First-principles data

Crystal	Symmetry	System	Theory	Remark	Result
single gas-phase pair of neutral B and Y atoms	-	lowest electronic state found, relative to the separated-atom limit	scalar-relativistic ωB97M-V	not checked against measurements	interaction energy at a separation of 1.5 Å 2.882 eV; interaction energy at a separation of 1.6 Å 1.329 eV; interaction energy at a separation of 1.8 Å -0.333 eV; interaction energy at a separation of 2 Å -1.596 eV
bare, unpassivated (100) TiN	-	surface N atom (bonded to 5 Ti, and to Ti of the adsorbate; 0.1 Å above the adsorbate-free surface's top heavy atom) beside intact adsorbed TiCl4, adsorbate coverage of 0.86 per nm²	RPBE ΔSCF on r2SCAN+rVV10 geometries	its lab check passed, but had no case like this	N 1s core-level binding energy (CLBE, Fermi-level reference, aligned to one measured peak) 397.61 eV; N 1s CLS relative to the substrate component 0.39 eV
cubic Y2O3	Ia-3	Pb on Y's site, on the 8a site with 6 O neighbours at a mean 2.28 Å, with the pure elements as reservoirs	r2SCAN with HSE06 band edges	not checked against measurements	defect formation energy with EF halfway between the VBM and CBM 7.36 eV; stable charge state q at midgap EF -1 e
amorphous In-Ga-Zn oxide (In:Ga:Zn = 2:1:2)	-	O atom (bonded to 1 In, 1 Ga and 2 Zn; 3.89 Å from the defect) at an O vacancy (charge 0; the missing O was bonded to 2 Ga and 1 Zn; nearest metals Ga at 1.4 Å, Ga at 1.7 Å, Zn at 2.0 Å, Zn at 3.0 Å and In at 3.2 Å)	r2SCAN meta-GGA	such values missed their lab check; a learned potential made the glass	¹⁷O quadrupole coupling constant (C_Q) 3.52 MHz; asymmetry ηQ of the quadrupole coupling tensor 0.72
tantalum disilicide	P6222	Ta_Si-V_Si pair	RPBE	the same calculation in r2SCAN missed its lab check on diffusion in compounds	migration barrier in the basal plane 2.24 eV; activation energy for diffusion in the basal plane (formation + migration), stoichiometric crystal at 300 °C 5.80 eV; c-axis migration barrier 1.58 eV; Ea of diffusion along [001], formation energy included, stoichiometric material at 300 °C 5.14 eV
dissociative electron capture by gaseous PO2Br to give POBr⁻ and atomic oxygen	-	-	ωB97M-V//ωB97X-D3(BJ)	not checked against measurements	thermochemical threshold at 0 K 3.35 eV
polar orthorhombic HfO2 (space group 29) with cation-site Sr at 6.25% and compensating O vacancies on 3.12% of the O sublattice	-	film orientation (001), biaxial strain +2%, alloy model: one Hf30Sr2O62 SQS, domain state: single, tensor axes: 1 = long axis, 3 = P direction from the fluorite reference	DFT (PBEsol)	not checked against measurements	elastic stiffness constant C44 78 GPa; elastic stiffness constant C55 56 GPa; elastic stiffness constant C66 86 GPa
third transition state in the aqueous cleavage of the Si-O bond of Si(OSiH3)2F-OSiH3 (a cluster model of SiO2) by HF with H3O⁺	-	3 further explicit waters, etchant at 1 mol/L, its parts already together, associative path; at this point: Si-O breaks	ωB97M-V/SMD//B3LYP-D4	-	bond order (Wiberg) of the Si–O linkage to the departing fragment 0.20; IAO charge on the central Si atom 2.00 e; IAO charge on the leaving O -0.86 e
reaction Zn(Me-amd)* → Zn* + Me-amd* on Rh(111)	-	Me-amd: N,N'-dimethylacetamidinate	harmonic transition-state theory on rev-vdW-DF2	this method missed its lab check on barriers	decadic logarithm of the forward rate coefficient in s⁻¹ at 200 °C 12.5; decadic logarithm of the forward rate coefficient in s⁻¹ at 300 °C 12.5; decadic logarithm of the forward rate coefficient in s⁻¹ at 400 °C 12.5; log10 of the site-normalized backward rate constant in s⁻¹ at unit coverages, 300 °C 9.5
bare InP(110) surface	-	reaction Zn(CH3)2(g) → ZnCH3* + CH3* (dissociative adsorption; ZnCH3 goes to the P atom and CH3 to the In atom) at two bonded surface atoms (bare In and bare P), slab model with a 1.47 nm² lateral cell	rev-vdW-DF2//r2SCAN+rVV10	r2SCAN+rVV10 missed its lab check on barriers	Ea (relative to the adsorbed state) 0.33 eV; ETS relative to separated reactants -0.29 eV; reverse reaction barrier 0.79 eV; Ea,overall (largest energy increase from any state to a later one) 0.33 eV
TiCl4 adsorbed on fluorinated wurtzite ZnO(0001), with 5.6 bridging F per nm²	-	non-dissociative adsorption, θ = 0.92 nm⁻²	r2SCAN+rVV10	partly dissociated, with a bond stretched by over 18%; the slab has an unscreened polarization field; a bond of the surface opens	distortion energy of the surface on adsorption 3.10 eV; E_def(adsorbate) 3.43 eV; interaction energy (E_int) of the distorted fragments, adsorbate and surface -8.97 eV; nonlocal correlation contribution to the adsorption energy (dispersion) -0.50 eV; change in zero-point vibrational energy on adsorption 0.03 eV; top harmonic vibrational wavenumber of the adsorbate 813 1/cm
In	I4/mmm	slip by 1/2[1-1-1] on (110)	r2SCAN meta-GGA	-	length of the slip vector, b 3.398 angstrom
SiO2 on the polar planes of SiC (4H polytype, model 2)	-	C atom (bonded to 1 C at 1.69 Å and 3 Si at 1.90 to 1.91 Å; 0.0 Å from the defect's centre; at the interface at the Si face (0001) of 4H-SiC) at a C dangling bond (backed by three Si, a C adatom over a second-layer C) (charge +1; at the interface at the Si face (0001) of 4H-SiC) in a stack	r2SCAN ΔSCF on HSE06 geometries	atoms' shifts narrowly missed their lab check; one small model of the interface	C 1s binding energy shift with respect to the same atom without the defect 1.76 eV
HF-mediated Si–O bond cleavage of Si(OH)3-OH in water	-	associative attack at 1 molar etchant, with 2 more water molecules included explicitly	PBE0-D3(BJ)/SMD//B3LYP-D4	this method missed its lab check	ΔG‡ at 25 °C (maximum rise in G from the reactants or any prior minimum) 66.6 kJ/mol; log10 of the Eyring rate constant per bond (s⁻¹) at 25 °C and 1 M etchant 1.1
W lattice-matched in-plane to an Pd(111) substrate	-	-	RPBE	the same calculation in r2SCAN+rVV10 missed its lab check on wetting; the slab's magnetism may be an artefact	differential formation energy per atom of monolayer 1, unstrained bulk metal reference (wetting if negative) 0.81 eV; layer 2 addition energy per atom, relative to the equilibrium bulk metal 0.25 eV; layer 3 addition energy per atom, relative to the equilibrium bulk metal 0.38 eV; formation energy of the first monolayer per unit area, from the bulk metal and the bare substrate 1.89 J/m^2; binding energy per atom of the first monolayer relative to free atoms (positive = bound) 6.85 eV; overlayer-to-subsurface energy difference per atom, E_sub − E_surf, for the first ML capped by one substrate layer -0.98 eV
reaction NH* → H* + N* on Si-terminated TiSi(210) (axes b < c < a)	-	-	harmonic transition-state theory on r2SCAN+rVV10//rev-vdW-DF2	the same calculation in rev-vdW-DF2 missed its lab check on barriers	decadic logarithm of the forward rate coefficient in s⁻¹ at 200 °C -2.7; decadic logarithm of the forward rate coefficient in s⁻¹ at 300 °C 0.1; decadic logarithm of the forward rate coefficient in s⁻¹ at 400 °C 2.1; log10 of the site-normalized backward rate constant in s⁻¹ at unit coverages, 300 °C 2.5